DFT results

## SrMgAl4 in P6/mmm, +2% uniaxial strain along [11-20], other dimensions held
SCAN results
remark: doubtful: the k-mesh, or the interpolation on it, may be too coarse
ΔE vs. the undeformed cell: 2.049 meV atom⁻¹
uniaxial stress σ (positive in tension): 1.401 GPa

## In7As2Bi5 in R3m
PET-MAD-S 1.6 (machine-learned potential) results
B_0: 39 GPa

## Rh5Zn in P4/mmm, no. 123, +2.4% (001) biaxial strain
DFT (r2SCAN) results
computed energy gap: 0.00 eV

## Ti2TaMoC4 in P2/m
PET-OMat-S (machine-learned potential) results
minimum optical phonon frequency ω_min at the Γ point (imaginary modes negative): 113.2 1/cm

## CaZn3O4 in P-43m
PET-OMAD-S (machine-learned potential) results
B_0: 122 GPa

## La2AgNiSb2 in P-6m2, no. 187
DFT (PBEsol) results
remark: without LO-TO splitting
ω_max(Γ): 216 1/cm

## BaSr3Ni4Si4 in I4mm, no. 107, +2.25% (100) biaxial strain
PET-OMAD-S (machine-learned potential) results
ΔE vs. the undeformed cell: 12.66 meV atom⁻¹
mean in-plane stress (negative in compression): 0.505 GPa

## TaCoGe in P4/nmm, -0.75% uniaxial strain along [001]
DFT (r2SCAN) results
remark: without LO-TO splitting
ω_max(Γ): 322 1/cm

## Ti2SnC in R3m
DFT (LDA) results
remark: doubtful: it includes the strain energy of another functional's geometry
formation energy from the elements: -0.79 eV per atom

## KNa2ZnH5 in Immm, no. 71, -1% (001) biaxial strain
DFT (r2SCAN) results
ΔE vs. the undeformed cell: 0.595 meV atom⁻¹
mean in-plane stress (negative in compression): -0.757 GPa

## Ag2Te2Se in C2/m, no. 12
PET-MAD-S 1.6 (machine-learned potential) results
remark: without LO-TO splitting
ω_max(Γ): 190 1/cm

## Ag2HgSnSe4 in I-42m
MS1 results
computed energy gap: 0.00 eV

## Hf2ZrS6 in Cm, no. 8, [100] axis strained uniaxially by +2%
PET-OMAD-S (machine-learned potential) results
ΔE vs. the undeformed cell: 2.664 meV atom⁻¹
uniaxial stress σ (positive in tension): 1.974 GPa

## InAl2N3 in P-3m1, no. 164, pressure: 1.5 GPa
DFT (r2SCAN) results
minimum optical phonon frequency ω_min at the Γ point (imaginary modes negative): 162.1 1/cm
mean κ_lat (T = 300 K): 16.30 W/m·K
κ_L (⊥ c, 300 K): 17.18 W/m·K
κ_L,c(300 K): 14.54 W/m·K
isotopically pure lattice thermal conductivity κ_pure at room temperature, averaged over x, y and z: 16.32 W/m·K

## SnSi2Ge3 in Cm, no. 8
PET-OMAD-S (machine-learned potential) results
average volume per atom: 23.4 Å³ per atom

## Al3BP3As in Pmm2, no. 25, +0.5% (001) biaxial strain
hybrid DFT (HSE06) results
computed energy gap: 1.48 eV